Calculated properties

Calculations on the second TS for breaking the Ge-Ge bond of GeH₂(GeH₃)-GeH₃ (model cluster for germanium) by HF₂⁻ in water (no further explicit waters, etchant at 1 mol/L, direct path with no adduct; at this point: H transfer) with B3LYP-D4/C-PCM yield a Ge-Ge distance (bond to the leaving group) of 3.845 Å and a magnitude of the imaginary frequency of 1077 cm-1.
Calculations on NiSi₂ deposition on Si-terminated NiSi₂(111) by thermal ALD with alternating exposures to first (η⁵-C5H5)Ni(η³-C3H5) and then Si₃H₈ (doses: 10 Pa for 2 s then 100 Pa for 10 s, with 5 s purges) with a mean-field microkinetic model on optB88-vdW//rev-vdW-DF2 (worse than guessing on published processes) (remark: this model missed its lab check; growth from the precursor alone may be false; the model has no sink for the precursor's carbon, so any that stays limits growth; self-limited growth, with solid SiC favoured) yield a net Ni growth per cycle (400 °C) of 7.0 atoms/nm² and a net Si growth per cycle (400 °C) of 14 atoms/nm².
Calculations on interstitial Br in Cu in Fm-3m (under 1 bar of Br2, if no compound forms) with PBEsol on rescaled r2SCAN geometries (remark: not checked against measurements; the small cell strains the interstitial, raising its energy) yield a log10 of the solubility in Br atoms per host atom (100 °C) of -76.8, a log10 of the solubility in Br atoms per host atom (400 °C) of -44.0 and a log10 of the solubility in Br atoms per host atom (800 °C) of -28.7.
With r2SCAN+rVV10, we obtain for the etch step (*O)SiF3 + HF(g) + H2O(g) → *OH + H2O(g) + SiF4(g) (HF breaking the last Si-O back bond, with H2O as the proton's relay; once the site has reacted with 2 HF) on NH₂-terminated α-cristobalite SiO₂(101) at 4.9 NH₂ nm⁻² (A_cell = 1.63 nm²) (remark: the saddle covers only a later part of the step; the surface is metastable, as it has a lower form) a Si-F distance at the transition state (a bond that the reaction forms) of 1.66 Å, a O-H distance at the transition state (a bond that the reaction forms, shorter of two) of 0.98 Å, a O-H distance at the transition state (a bond that the reaction forms, longer of two) of 1.36 Å, a F-H distance at the transition state (a bond that the reaction breaks) of 2.03 Å, a O-H distance at the transition state (a bond that the reaction breaks) of 1.12 Å and a Si-O distance at the transition state (a bond that the reaction breaks) of 1.78 Å.